Co1 Cu1 Ni1 Ti1 [F-43m] | r²SCAN+rVV10 | density of states within about 0.4 eV of the Fermi level: 0.537 states/eV per atom
Ni4 Rh3, slab cut parallel to the (001) plane, approx. thickness: 12 Å, orientation: {100} (parent cubic basis) | LDA | density of states within about 0.2 eV of the Fermi level: 2.135 states/eV per atom | spin polarisation near the Fermi level: -15.20 % | largest spin moment on one atom: 0.509 μB
AgGaTe2 [I-42d], Be substituting for Ag, 1 in 8 | LDA | theoretical gap between filled and empty levels: 0.000 eV
Al3 Cu1 [R-3m] | r²SCAN+SOC | density of states within about 0.4 eV of the Fermi level: 0.361 states/eV per atom
ordered Ga0.125Al0.875N [Amm2] | WC | theoretical widest gap near the Fermi level: 2.965 eV | theoretical gap between filled and empty levels: 2.965 eV
24R-silicon carbide [R3m] | vdW-DF2 | theoretical widest gap near the Fermi level: 2.237 eV | theoretical gap between filled and empty levels: 2.237 eV [observed: band gap = 2.73 eV (24R, 8 K, exciton energy gap)]
ZrSnS4 [Pmc21], sheet, 1 layer | HSE06+D3 | ionization potential: 7.3 eV
As4 Cd1 Ge1 Si1 Zn1 [I-4] | LDA | volume: 23 Å³ per atom
Ge3 Pd2 Si1 Ti4 [Amm2] | PET-OMAD-S (machine-learned potential) | formation energy: -0.7 eV per atom
Al4 As4 In3 Sb3 [P1], Sb_In⁰ (next to 4 Sb), 42-atom cell, μi = μi(pure element) | vdW-DF3-opt1 (remark: doubtful: it includes the strain energy of another functional's geometry) | formation energy: 1.3 eV
Ir1 Ni5 [Amm2] | r²SCAN | density of states within about 0.2 eV of the Fermi level: 1.313 states/eV per atom | spin polarisation near the Fermi level: -67.47 % | largest spin moment on one atom: 0.898 μB
Co1 Nb4 Ni7 [P-3m1] | PET-OMat-S (machine-learned potential) | bulk modulus: 198 GPa